## α-quartz silicon(IV) oxide (P3₂21, no. 154), pair made of a Hf dopant on a Si site and a Si monovacancy, charge state 0
r2SCAN meta-GGA results
Bader charge of O (one atom 3.9 Å from the defect's centre): -1.61 e
Bader charge of Si (one atom 4.0 Å from the defect's centre): 3.23 e